Calculated properties

With PBEsol on HSE06 geometries, we obtain for the ($\mathrm{Fe_{Ga}}$–$\mathrm{Li_{i}}$) defect complex in monoclinic Ga$_2$O$_3$ (charge +1, spin 5/2, on the Ga site with 6 O at a mean 2.00 Å, about C1 symmetry, nucleus: O with 3 Ga at 1.87 to 2.08 Å and 1 Fe at 2.11 Å, 2.11 Å from the atom with the most spin) an isotropic hyperfine parameter a for ¹⁷O of -10.2 MHz, a uniaxial hyperfine constant b of the oxygen-17 nucleus (A∥ = a + 2b) of -2.88 MHz, a ¹⁷O quadrupole coupling constant of -2.49 MHz and a net spin within the atom's Voronoi cell of 0.096 electrons.
With r2SCAN on HSE06 geometries, we obtain for the ($\mathrm{N_{O}}$–$\mathrm{N_{O}}$) defect complex in baddeleyite (ZrO$_2$) (charge -1, spin 1/2, on the O site with 4 Zr at a mean 2.21 Å and the O site with 4 Zr at a mean 2.21 Å, about Ci symmetry, nucleus: O with 3 Zr at 2.04 to 2.13 Å, 2.97 Å from the atom with the most spin, mean of 2 alike) (remark: this charge is never the stable one; in a test radical the isotropic part was over 25% off the all-electron value) an isotropic hyperfine parameter a for ¹⁷O of -3.29 MHz and a uniaxial hyperfine constant b of the oxygen-17 nucleus (A∥ = a + 2b) of -1.46 MHz.
Calculations on the ($\mathrm{Ca_{Y}}$–$\mathrm{Si_{Y}}$) defect complex in bixbyite Y$_2$O$_3$ (charge -1, spin 1/2, on the Y site with 6 O at a mean 2.28 Å and the Y site with 6 O at a mean 2.28 Å, about C1 symmetry, nucleus: O with 4 Y at 2.23 to 2.30 Å, 4.25 Å from the atom with the most spin) with PBEsol on HSE06 geometries (remark: this charge is never the stable one) yield an isotropic hyperfine parameter a for ¹⁷O of -15.9 MHz, a uniaxial hyperfine constant b of the oxygen-17 nucleus (A∥ = a + 2b) of -3.10 MHz, a ¹⁷O quadrupole coupling constant of -0.99 MHz and a net spin within the atom's Voronoi cell of 0.061 electrons.
Calculations on Hf on Al's site next to a vacancy of Al in α-Al2O3 [R-3c] (charge +1, spin 3/2, about C1 symmetry, nucleus: O with 4 Al at 1.85 to 2.09 Å, 2.31 Å from the atom with the most spin) with HSE06 hybrid DFT (remark: the ground state is unsure) yield an isotropic hyperfine parameter a for ¹⁷O of -10.8 MHz, a uniaxial hyperfine constant b of the oxygen-17 nucleus (A∥ = a + 2b) of -7.81 MHz, a ¹⁷O quadrupole coupling constant of 3.41 MHz, a η$_{EFG}$ of 0.73, a net spin within the atom's Voronoi cell of 0.134 electrons and a s-projected spin magnetization within the atom's PAW sphere of 0.005 electrons.
Calculations on the ($\mathrm{Vac_{Ge}}$–$\mathrm{Vac_{O}}$) defect complex in α-quartz GeO$_2$ (charge +1, spin 1/2, about C1 symmetry, nucleus: O with 1 Ge at 1.77 Å, with the most spin) with HSE06 hybrid DFT yield an isotropic hyperfine parameter a for ¹⁷O of -35.9 MHz, a uniaxial hyperfine constant b of the oxygen-17 nucleus (A∥ = a + 2b) of -139 MHz, a ¹⁷O quadrupole coupling constant of -14.6 MHz, a η$_{EFG}$ of 0.89, a net spin within the atom's Voronoi cell of 0.959 electrons and a s-projected spin magnetization within the atom's PAW sphere of 0.012 electrons.
Calculations on the ($\mathrm{In_{Hf}}$–$\mathrm{Zr_{Hf}}$) defect complex in monoclinic HfO$_2$ (charge 0, spin 1/2, about C1 symmetry, nucleus: O with 3 Hf at 2.09 to 2.15 Å and 1 O at 2.33 Å, 2.33 Å from the atom with the most spin) with DD-PBE0 on HSE06 geometries yield an isotropic hyperfine parameter a for ¹⁷O of -44.0 MHz, a uniaxial hyperfine constant b of the oxygen-17 nucleus (A∥ = a + 2b) of -49.3 MHz, a ¹⁷O quadrupole coupling constant of -4.63 MHz and a net spin within the atom's Voronoi cell of 0.301 electrons.
With HSE06 hybrid DFT, we obtain for the ($\mathrm{Ga_{Si}}$–$\mathrm{Ge_{Si}}$) defect complex in alpha-quartz SiO$_2$ [P3$_2$21] (charge +1, spin 1, about C1 symmetry, nucleus: O with 2 Si at 1.59 to 1.64 Å, 4.88 Å from the atom with the most spin) an isotropic hyperfine parameter a for ¹⁷O of -1.61 MHz, a uniaxial hyperfine constant b of the oxygen-17 nucleus (A∥ = a + 2b) of -6.48 MHz, a ¹⁷O quadrupole coupling constant of -4.96 MHz, a η$_{EFG}$ of 0.45, a net spin within the atom's Voronoi cell of 0.070 electrons and a s-projected spin magnetization within the atom's PAW sphere of 0.001 electrons.
With r2SCAN on HSE06 geometries, we obtain for the point defect $\mathrm{Cr_{Hf}}$ in hafnium zirconium oxide (HfZrO$_4$) [Pc] (polar orthorhombic phase, Hf and Zr in alternate (001) planes, charge -2, spin 2, about C1 symmetry, nucleus: O with 1 Hf at 2.01 Å, 1 Cr at 2.09 Å and 1 Zr at 2.11 Å, 2.09 Å from the atom with the most spin) (remark: in a test radical the isotropic part was over 25% off the all-electron value) an isotropic hyperfine parameter a for ¹⁷O of 0.68 MHz and a uniaxial hyperfine constant b of the oxygen-17 nucleus (A∥ = a + 2b) of 0.52 MHz.